## MnP-type PdSi (space group Pnma), dilute Rh solute
r2SCAN meta-GGA results
remark: it replaces Pd
solution energy referenced to the solute chemical potential at saturation: -0.07 eV
solute relaxation volume: -2.5 Å³ per solute atom